Q: What does r2SCAN give for one excess La atom in methyl-terminated silicate glass (SiCOH) having 2 methyl groups per 3 Si atoms (net charge 0, mean of per-cell minimum-energy sites) (remark: not checked against measurements; the glass is a bond-switching model)?
A: The solution energy with respect to elemental bulk La is 0.90 eV and the E_sol vs. isolated La atom is -3.03 eV.

Q: What does RPBE//rev-vdW-DF2 give for breakdown of Hf(NH2)Cl2 already adsorbed on Hf/N-terminated HfN(100) into HfCl2* and NH2*?
A: The barrier height from the adsorbed reactant to the transition state is 0.92 eV.

Task: estimate the ωB97M-V//PBE0-D3(BJ) result for the gas-phase reaction CH3C(NH)NH2 → CH3CN + NH3 (remark: not checked against measurements).
Answer: enthalpy change for the reaction at 298 K 34.5 kJ/mol

Q: What does r2SCAN+rVV10 give for MoCl5 adsorbed on a full inhibitor layer of acetylacetone (enol) (bound by Hacac + OH* → C5H7O2* + H2O; 3.6 per nm²) on amorphous Al2O3 with 7.2 OH per nm² (1.11 nm² cell) (remark: one patch of a glass that a learned potential made; the adsorbed precursor is ionized, so this holds only at about one per cell; the slab has a lower form)?
A: The nearest-neighbour distance from the molecule's Cl to inhibitor H is 2.47 Å, the elevation of the precursor's Mo above the highest non-hydrogen atom of the undisturbed layer is 1.7 Å and the Bader charge of the adsorbate is -0.45 e.

Task: estimate the transition-state theory on r2SCAN+rVV10 (no better than guessing on published processes) result for the initial uptake of bis(cyclopentadienyl)dihydridomolybdenum with no inhibitor on clean TiN(100) vs. a-SiO2 with 4.1 OH/nm² (p_precursor = 10 Pa) (remark: this method missed its lab check on sticking probabilities; first steps on ideal surfaces, not a film's selectivity; one patch of a glass that a learned potential made; the slab has a lower form; this approach missed its lab check on selectivity; uptake on SiO2 may be too high; uptake on TiN(100) may be too high).
Answer: log₁₀(r(TiN(100))/r(SiO2)), T = 350 °C 6.4

Task: estimate the CCSD(T)//ωB97X-D3(BJ) result for gaseous InF2I (name: difluoroiodoindium) (remark: not checked against measurements; probably a little low, as the bonds to iodine come out too short).
Answer: EA (vertical) 1.23 eV and vertical electron detachment energy of the anion 3.31 eV

Task: estimate the harmonic transition-state theory on RPBE//rev-vdW-DF2 result for the reaction SiH3SiHSiH3* → SiH3SiH* + SiH3* on Si-terminated ZrSi2(021) (axes c < a < b) (remark: a bond is so stretched that an adsorbate may be little more than its pieces; an earlier saddle may be higher).
Answer: log10(k_rev/s⁻¹) at 300 °C, per site at unit coverages 4.1

Task: estimate the RPBE//rev-vdW-DF2 result for the reaction RhH(PF3)4(g) + AlI3(g) + H2(g) → RhAl(s) + 4 PF3(g) + 3 HI(g) (remark: this method missed its lab check, putting depositions too far uphill).
Answer: ZPE-uncorrected reaction energy (electronic energies only) 2.10 eV, Gibbs free energy change at 200 °C for gaseous reactants and products each at 1 bar -1.09 eV, Gibbs free energy change at 300 °C for gaseous reactants and products each at 1 bar -1.68 eV and Gibbs free energy change at 400 °C for gaseous reactants and products each at 1 bar -2.26 eV

Q: What does one-shot HSE06 on r2SCAN+rVV10 orbitals and geometries give for a Pbcn GeO2 (001) slab model (α-PbO2 prototype, 5 cation layers, no substrate) (indices defined for lattice constants 4.3, 5.3, 4.8 Å, nothing adsorbed) (remark: not checked against measurements; the k-mesh can miss a band edge)?
A: The E_ea relative to the bulk conduction-band edge (mean of both sides) is 5.96 eV.

Task: estimate the B2GP-PLYP-D3(BJ)//ωB97X-D3(BJ) result for the gas-phase dissociative ionization e⁻ + GaFI → GaF + I⁺ + 2 e⁻ (remark: not checked against measurements).
Answer: thermodynamic threshold energy at 0 K 11.07 eV

Task: estimate the transition-state theory on HSE06-D3(BJ)//r2SCAN+rVV10 result for (cyclopentadienyl)tris(dimethylamido)hafnium adsorbed on amorphous Si2N2O slab bearing NH2 (1.7 nm⁻²), OH (3.4 nm⁻²) and NH (3.4 nm⁻²) (surface cell area 1.18 nm², p = 10 Pa) (remark: not checked against measurements; one patch of a glass that a learned potential made; the slab has a lower form).
Answer: log10 of the equilibrium fractional coverage by the intact molecule at 250 °C, ignoring reactions -6.1

Q: What does r2SCAN+rVV10 give for the reaction 1/2 Cl2(g) → Cl(surface) on initially bare cubic TaN(100), after adsorbing 15.6 Cl per nm² (0.77 nm² cell) (remark: not checked against measurements; a rebuilt layer, which a real surface needn't reach; r2SCAN+rVV10's magnetism here may be an artefact; the slab may be too thin; the starting surface has a lower form)?
A: The mean differential reaction energy over the range from zero to this coverage is -2.42 eV and the mean reaction energy between 10.4 nm⁻² and this coverage is -2.01 eV.

Task: estimate the r2SCAN result for the F–F complex (F_i–F_i) in InGaZnO4 [P2/m] (Ga and Zn ordered in rows, charge 0, on the O site with 2 Ga at 1.89 to 1.90 Å and 2 Zn at 1.99 to 2.34 Å, atom: F with 1 Ga at 1.90 Å, 2 Zn at 1.93 to 2.38 Å and 1 F at 2.42 Å, part of the defect).
Answer: net Bader charge on F in the ground state -0.79 e

Q: What does r2SCAN give for an In atom (bonded to 5 O; to 6 O without the defect; 2.29 Å from the defect) at an O vacancy (charge 0; the missing O was bonded to 3 In; nearest metals In at 1.8 Å, In at 2.3 Å, In at 2.3 Å, In at 3.1 Å and In at 3.6 Å) in non-crystalline In–Ga–Zn oxide with [In]:[Ga]:[Zn] = 10:1:1 (remark: such values missed their lab check, which had only other elements; a learned potential made the glass; it may ionize in a larger cell)?
A: The ¹¹⁵In nuclear quadrupole coupling constant (C_Q) is 346 MHz and the quadrupolar asymmetry is 0.28.

Task: estimate the r2SCAN+rVV10 result for a lone nickel adatom on monolayer MoS2 (remark: this method missed its lab check on metal adatoms).
Answer: adatom adsorption energy E_ads (gas-phase atom as zero, negative if bound) -3.271 eV

Q: What does RPBE//rev-vdW-DF2 give for PhEt adsorbed on Mo(321) (PhEt: ethylbenzene) (remark: the same calculation in rev-vdW-DF2 missed its lab check)?
A: The ΔE_ads (negative for stable adsorption) is -0.84 eV and the E_f (vs. CH4(g), H2(g)) is 7.65 eV.